DFT results

reaction Al(CH3)* → Al* + CH3* on Al/Rh-terminated RhAl(110) precovered with 5.9 Al(CH3) per nm², 1.01 nm² cell by rev-vdW-DF2 (remark: this method missed its lab check on clean surfaces' barriers; the barrier may be too high, as the path starts above the reactants' lowest state; the saddle has no imaginary mode on a rigid slab) -> activation barrier from the adsorbed reactant 1.84 eV, energy of the transition state less that on the clean surface, both relative to the gas 1.31 eV
surface reaction CHNC(CH3)NC_ads → CH3C(N)NC_ads + CH_ads at the Al/Ru-terminated (110) surface of RuAl by rev-vdW-DF2 (remark: this method missed its lab check) -> activation barrier from the adsorbed reactant 1.14 eV